First-principles data

r²SCAN gives orthorhombic TiNiSi (Pnma) an elastic shear modulus of 115 GPa and a Young's modulus (Y) of 286 GPa.
r²SCAN predicts that NbV$_{2}$Ga (Fm$\bar{3}$m) has a calculated band gap of 0.7 eV.
r²SCAN predicts that Cr4Si3 (I222) has a maximum magnetic moment on an individual atom of 2.90 μ_B, a μ_0M_s of 0.12 T, a spin polarization ratio at the Fermi energy (absolute value) of 35 % and an energy gain of the FM state over the most stable alternative spin configuration of -119 meV per magnetic atom.
r²SCAN predicts that Fe$_{4}$Rh$_{3}$Ir$_{9}$ (P4/mmm) has a maximum magnetic moment on an individual atom of 3.26 μ_B and an energy gain of the FM state over the most stable alternative spin configuration of -90 meV per magnetic atom.
r²SCAN gives CuAl2-type dimanganese boride a maximum magnetic moment on an individual atom of 2.61 μ_B, a μ_0M_s of 0.03 T and a spin polarization ratio at the Fermi energy (absolute value) of 39 %.
r²SCAN+DMFT at 600 K with a fixed double counting predicts that CoAl4 (Cmmm) has a magnetic-ion contribution to the states at the poorer edge of the DMFT gap (0 if there is no gap or a wide band sets it) of 0.00 %.
HSE06 predicts that ZnBeWMoN4 (P3m1) has a calculated band gap of 0.7 eV.
r²SCAN predicts that BaTi$_{2}$PdAs$_{4}$ (Cmcm) has a mass density of 6.20 g/cm3, an energy relative to competing phases of 63 meV per atom, a cohesive energy (E$_{coh}$) of 4.30 eV/atom and an electronic density of states at the Fermi level N(E$_{F}$) of 0.36 per eV per atom.
r²SCAN+D4 gives 2H-tungsten disulfide (P6$_{3}$/mmc) a net magnetization of 0.0 μB per atom.
r²SCANh predicts that MgSc2ZrO6 (R3) has a calculated minimum direct energy gap of 6.02 eV, a calculated electronic band gap E$_{g}$ with SOC included of 5.98 eV, a mass density of 4.33 g/cm3 and an energy relative to competing phases of 50 meV per atom.
G₀W₀@HSE06 with spin-orbit coupling gives HfAsTe (Immm) (start: HSE06) a G₀W₀ margin of the topological class of 1.75 eV, an E$_{inv}$ (G0W0, negative for inverted bands) of -1.75 eV and a lasting inversion energy from one-shot GW of -1.75 eV.
r²SCAN gives ZrTa$_{2}$Ge$_{3}$ (Pbam) a heat of formation of -0.4 eV/atom.